Computed values

ZrVSe2Te2 [Pm] (+6.75% shear strain between [010] and [001]) was studied in LDA, where its net moment equals 0.21 μB per atom.

LiOH [P4/nmm] (-0.75% uniaxial strain along [100]) was studied in PBE+D3, where its calculated smallest direct gap equals 4.250 eV.